Computed values

At the HISS+SOC level, an atomically thin sheet of Co2NiTe6 (cobalt nickel telluride) (space group P-31m) (2 layers thick) shows a computed electronic band gap of 0.00 eV.
According to PBEsol, ScRhPtSn (space group I-4m2) has a computed electronic band gap of 0.00 eV.
According to HSE06, a (11-20)-oriented surface of Mn4NiAuN2 (manganese nickel gold nitride) (space group P-6m2) (5.6 Å thin film) has a computed electronic band gap of 0.00 eV.
At the HSE12 level, a (1 1 0)-oriented surface of chalcopyrite zinc tin nitride (space group I-42d) (10.0 Å thin film) shows a computed electronic band gap of 1.75 eV.